Calculated properties

formula  space group  system  theory  remark  result
MgCdSeS  P3m1  -  DD-RSH-CAM with spin-orbit coupling  -  computed energy band gap 2.99 eV
clinopyroxene MgGeO₃  -  -  Boltzmann equation in r2SCAN  -  r2SCAN BTE coherent share of κ_lat at 600 K 12.24 %; lattice thermal conductivity anisotropy ratio κ_max/κ_min at 600 K (BTE, r2SCAN) 1.80; r2SCAN BTE phonon thermal conductivity κ_ph in the direction of poorest heat conduction at 600 K 4.80 W m-1 K-1; mean relative phonon linewidth at 600 K (BTE, r2SCAN) 2.75 %; directionally averaged lattice contribution to the thermal conductivity at 600 K (DFT, r2SCAN) 6.16 W m-1 K-1
FeZn7  Fm-3m  -  r2SCAN  -  average volume per atom 13.6 Å^3/atom
La2TeBr2  R-3m  -  r2SCAN+rVV10  -  bulk modulus B_0 25 GPa
NaLi₃(NH₂)₄  I-4  -  BSE on r2SCAN  -  N K-edge linear dichroism 2.37 Mb; Bethe-Salpeter exciton binding energy E_b of the first N 1s absorption peak 2.2 eV
Na₂CaP₄O₁₂  P4/nbm  (211)-oriented surface  r2SCAN  perhaps lowered by a distortion  γ_surf 0.78 J/m2
Ca₂Mg₂As₂O  C2/m  (111)-oriented surface  r2SCAN  -  γ_surf 0.53 J/m2
SrPrCuGaO₅  Cc  -  r2SCAN with independent particles and HSE06's gap, where absorption reaches 1 per μm  by direct transitions alone, 0.72 eV above the indirect gap  absorption onset (α = 1 μm⁻¹) 3.79 eV